With r²SCAN with HSE06 band edges, we obtain for P vacancy in CuIn2PS2 (space group I-4m2) (in the growth that favours it most) a defect formation enthalpy with the Fermi energy at midgap of 1.46 eV.
Calculations on a Si antisite on the P site in KSi2P3 (space group C2/c) (Wyckoff site 8f, x = 0.13, y = 0.19, z = 0.32, optimal growth conditions for forming this defect) with r²SCAN with HSE06 band edges yield a defect formation enthalpy with the Fermi energy at midgap of 1.26 eV.
Calculations on substitutional Mg on the Dy site in Li3DySb2 (space group P-3m1) (under the most favorable growth conditions for the defect) with r²SCAN with HSE06 band edges yield a defect formation enthalpy with the Fermi energy at midgap of 0.44 eV.
With r²SCAN with HSE06 band edges, we obtain for substitutional Cl on the O site in Mg3ZnO4 (space group P4/mmm) (Wyckoff 1d, x = 0.5, y = 0.5, z = 0.5, most favourable chemical potentials for this defect) a defect formation enthalpy with the Fermi energy at midgap of 2.45 eV.